| Crystal | Symmetry | Functional | Remark | Result |
|---|---|---|---|---|
| hexagonal LaIrI | P63/mmc | r2SCAN+rVV10 | - | net spin moment 0.00 μ_B/atom |
| orthorhombic Sc2ClF5 | Imm2 | HSE | - | calculated smallest direct gap 6.26 eV |
| cubic MnCuGe | F-43m | GGA-PBE | - | atomic volume 15.9 A^3/atom |
| hexagonal LiPbF3 | P63 | r2SCAN+rVV10 | - | position of the strongest infrared absorption line 87 1/cm; integrated intensity of the strongest infrared band 605 km/mol per formula unit; summed intensity of all IR-active modes per unit volume 28.55 km/mol per Å³; maximum phonon frequency ω_max at the Gamma point (no NAC) 618 1/cm |
| TbCuAs2 | P4/nmm | r²SCAN | 4f moments left out | net spin moment 0.00 μ_B/atom |
| monoclinic NbMo4Si3 | C2/m | GGA-PBE | - | net spin moment 0.00 μ_B/atom |
| rhombohedral KLi4BiI2 | R3m | r2SCAN+rVV10 | - | atomic volume 30.5 A^3/atom |
| orthorhombic Tl2Ba2O5 | Pnma | HSE | - | calculated band gap 1.23 eV |